1. Ti5Si3C [P63/mcm]: r2SCAN (remark: metallic, and in good metals electrons carry most of the heat) electronic thermal conductivity by Wiedemann Franz at 300 K 12 W/(m K), bulk over shear modulus 1.35, longitudinal sound speed 8.43 km/s, transverse sound speed 5.14 km/s, mean sound speed 5.68 km/s, Debye temperature 705 K, minimum lattice thermal conductivity 1.8 W/(m K)